First-principles data

1. K4LaPu3O12 (C2/m): r²SCAN+U atomic volume 16 Å^3/atom
2. MgSb4Se7 (P-3m1, No. 164): r²SCAN+rVV10 atomic volume 26 Å^3/atom
3. Zr5Ir6In (Immm): r²SCAN atomic volume 18 Å^3/atom
4. Bi2In4Mg (Cmmm, No. 65): r²SCAN+rVV10 atomic volume 28 Å^3/atom
5. CsRa2Cr2F11 (I4/mmm): r²SCAN+U atomic volume 18 Å^3/atom
6. Sr5In4Bi5 (P4nc): r²SCAN+rVV10 atomic volume 33 Å^3/atom
7. F3H9N3V (P2_1/c, No. 14): r²SCAN+U+rVV10 atomic volume 8 Å^3/atom
8. Ge3InSr3 (C2/m, No. 12): r²SCAN atomic volume 28 Å^3/atom
9. CuIn5Se8 (F-43m, No. 216): r²SCAN+rVV10 atomic volume 25 Å^3/atom
10. As2Ca2Pd3 (C2/m, No. 12): r²SCAN atomic volume 19 Å^3/atom
11. InNOZn (Pmc2_1, No. 26): r²SCAN atomic volume 14 Å^3/atom
12. BiNbSe (C2/m, No. 12): r²SCAN atomic volume 24 Å^3/atom
13. La4SnSb2 (I-42d): r²SCAN+rVV10 atomic volume 33 Å^3/atom
14. C30H28N2O4 (P-1, No. 2): r²SCAN+rVV10 atomic volume 9 Å^3/atom
15. Ga5La3Ni (P-62m, No. 189): r²SCAN atomic volume 22 Å^3/atom
16. Lu2Hf2O7 (lutetium hafnate) (C2/m, No. 12): r²SCAN atomic volume 16 Å^3/atom